First-principles data

When Na2SnI4 (Cmmm) is calculated with DD-r2SCANH, the calculated electronic band gap is 3.68 eV.
When CoPt₆Ni₅ (Cmmm, No. 65) is calculated with r2SCAN meta-GGA, the calculated electronic band gap is 0.00 eV.
When the (110) surface of ZrRuSb (F-43m, No. 216) (thickness t = 19.9 Å) is calculated with r2SCAN+SOC, the calculated electronic band gap is 0.00 eV.
When the (001) surface of WRh₃ (Pmmn, No. 59) (thickness t = 9.5 Å) is calculated with r2SCAN meta-GGA, the calculated electronic band gap is 0.00 eV.
We ran PBEsol+DMFT on CuCrO₄ (Cmcm, No. 63) and found that its calculated electronic band gap is 1.42 eV.
When YCu₃P₂ (P-3m1, No. 164) is calculated with HSE06 hybrid DFT, the calculated electronic band gap is 0.00 eV.
When Au₂SbTe (R-3m, No. 166) is calculated with r2SCAN+SOC, the calculated electronic band gap is 0.00 eV.
When InGaNAs (Cm, No. 8) is calculated with r2SCAN+rVV10, the calculated electronic band gap is 0.00 eV.
When the (10-10) surface of La₃Pt₂NiSn₃ (P-62m, No. 189) (thickness t = 13.1 Å) is calculated with HSEsol, the calculated electronic band gap is 0.00 eV.
When Ba₂Sr₂N₂FBr (P2/m, No. 10) is calculated with B3PW91, the calculated electronic band gap is 2.68 eV.
We ran HSE06 hybrid DFT on the (100) surface of MnVSb₂O₈ (Cmmm, No. 65) (thickness t = 9.7 Å) and found that its calculated electronic band gap is 0.00 eV.
We ran HSE06 hybrid DFT on the (100) surface of ordered Ba₀.₅Ca₀.₅ (P4/nmm, No. 129) (thickness t = 14.0 Å) and found that its calculated electronic band gap is 0.00 eV.